Sn₂MgPbSeS₃ [Cm, No. 8] / DFT-LDA (remark: doubtful: it includes the strain energy of another functional's geometry) / ΔEf: -0.73 eV atom⁻¹
Ni₃VTi₂ [R3̄m, No. 166], +2% [11̄00] uniaxial strain / MEAM (force field) / mean atomic volume: 14.0 A^3/atom
Mg₃Sc₂Ge [Pm, No. 6] / HSE06 hybrid DFT / computed energy gap: 0.00 eV
Pt₃SnS₄Se₄ [P3m1, No. 156], at 2 GPa / r²SCAN+D3(BJ) / ΔV/V0: -5.750 %
Al₃B₅P₅As₃ [P3m1, No. 156] / PET-OMAD-S (machine-learned potential) / ΔEf: -0.12 eV atom⁻¹
Pt2CuAl4 [I4/mmm] / PET-OMat-S (machine-learned potential) (remark: without LO-TO splitting) / maximum zone-center phonon frequency (no LO-TO splitting): 317 cm-1
Ga₅NPAs₃ [Cm, No. 8], at 8 GPa / HSE06 hybrid DFT / first-shell N bond distance (max.): 2.085 Å / ΔV/V0: -7.467 %
Mn2Cl2BrI [R3m], -0.5% uniaxial strain along [0001] / r²SCAN+rVV10 / mean atomic volume: 26.1 A^3/atom
Cu₂AgNi [P2/m, No. 10], under biaxial strain of +1% in the (100) plane / r2SCAN meta-GGA / DOS near EF (about ±0.2 eV): 0.477 states/eV per atom / mean Fermi speed: 5.367 10⁵ m/s / strain energy per atom: 1.973 meV atom⁻¹ / average in-plane normal stress (+ tensile, − compressive): 2.610 GPa
TiZrCN [R3m], -2.4% uniaxial strain along [1-100] / r2SCAN meta-GGA / mean atomic volume: 11.1 A^3/atom
Ta2Ru3IrCo2 [Pmm2] / OFR2 / DOS near EF (about ±0.2 eV): 0.973 states/eV per atom
Al₂Ru₃Mn [P4/mmm, No. 123] / DFT (PBEsol) (remark: not the ground state) / elastic constant C13: 167.2 GPa / elastic constant C33: 357.1 GPa / elastic constant C44: 149.0 GPa / maximum atom-resolved spin moment: 2.461 μB / local orbital moment on the most magnetic species: 0.026 μB / ν (Hill average): 0.272
Bi₂FeZr₆ [P6̄2m, No. 189] / DFT (PBEsol) / DOS near EF (about ±0.2 eV): 1.001 states/eV per atom
AuSrO₂ [C2/m, No. 12], -0.5% [010] uniaxial strain / HSE06 hybrid DFT / first-shell Sr bond distance (max.): 2.600 Å / mean transverse strain ε_trans: 0.112 %
ordered In₀.₇₅Ga₀.₂₅N [Pm3̄m, No. 221] / r2SCAN meta-GGA / mean atomic volume: 12.0 A^3/atom
Al₃Cu₂Ce [P6/mmm, No. 191] / DFT (PBEsol) / net magnetic moment μ: 0.09 μ_B/atom